DFT results

| crystal | space group | method | result |
|---|---|---|---|
| LaNiIn3 | #107 | r²SCAN | unscreened plasma energy of free electrons 4.52 eV; lowest plasmon 11.76 eV; sunlight absorbed by an opaque piece 43 %; daylight through a 10 nm film 24 %; width of hyperbolic range 0.00 eV; mean interband ε2 from 800 to 2500 nm 28 |
| La5Ni2Cu5 | #12 | r²SCAN | unscreened plasma energy of free electrons 2.97 eV; least unscreened plasma energy over polarisations 2.44 eV; lowest plasmon 11.30 eV; plasmonic quality −ε1/ε2 at 633 nm 0.37; sunlight absorbed by an opaque piece 38 %; daylight through a 10 nm film 29 % |
| Mg10ZnIn6 | P-31m | r²SCAN | unscreened plasma energy of free electrons 5.86 eV; least unscreened plasma energy over polarisations 5.68 eV; lowest plasmon 11.40 eV; plasmonic quality −ε1/ε2 at 633 nm 1.6; sunlight absorbed by an opaque piece 16 %; daylight through a 10 nm film 18 % |
| SrAlF6 | R-3m | r²SCAN | unscreened plasma energy of free electrons 1.12 eV; least unscreened plasma energy over polarisations 0.50 eV; lowest plasmon 1.83 eV; width of clear window above plasmon 9.41 eV; sunlight absorbed by an opaque piece 80 %; daylight through a 10 nm film 98 % |